First-principles data

ordered Ba$_{0.2}$Ca$_{0.8}$Te in C2/m
functional: PBEsol
theoretical band gap: 1.33 eV

Li$_2$TiCl$_6$ in R$\bar{3}$
functional: HSE12s
theoretical band gap: 3.80 eV

Te$_2$O$_2$SeS in Pm
functional: HSE06+D3(BJ)
theoretical band gap: 2.04 eV

CsSrBiBr$_6$ in P312, biaxially strained by -1.6% in the (11$\bar{2}$0) plane
functional: r²SCAN+D4
theoretical band gap: 4.01 eV